Computed values

r²SCAN on HSE06 geometries predicts that C on B's site next to C on N's site in h-BN (space group P63/mmc) (at the measured lattice, charge +1, spin 1/2, about C2v symmetry, nucleus: B with 3 N at 1.43 to 1.48 Å, 3.78 Å from the atom with the most spin, mean of 2 alike) (remark: in a test radical the isotropic part was over 25% off the all-electron value) has a ¹¹B Fermi contact term A_iso of -4.32 MHz and a b(¹¹B) (A∥ = a + 2b) of 0.56 MHz.